Simulation summary

Compound  Space group  Functional  Magnetization M [μB/atom]
anti-Ruddlesden-Popper Sr4Sb2O  -  r²SCAN  0.00
Cr4PtCuAu2  P4/mmm  GGA-PBE  0.00